DFT results

crystal; space group; functional; remark; Sr₄PbTe₅–Ba₄PbTe₅ mixing energy (I4/mmm endmembers as reference) [meV atom⁻¹]
Ba7SrPb2Te10; Amm2; PET-MAD-S 1.6 (machine-learned potential); doubtful: the cell and its end members may not have kept one structure; 6.046